{"compound": "InV2O6 (indium vanadium oxide)", "space_group": "C2/m, monoclinic", "method": "HSE06 hybrid DFT", "calculated minimum direct energy gap [eV]": 2.51, "crystallographic density D_x [g/cc]": 5.02, "signed distance to the hull of all other phases (positive above) [meV/atom]": 53}
{"compound": "PrVO3 (praseodymium vanadium oxide)", "space_group": "P2_1/c, monoclinic", "method": "r2SCAN+U", "incompressibility [GPa]": 183}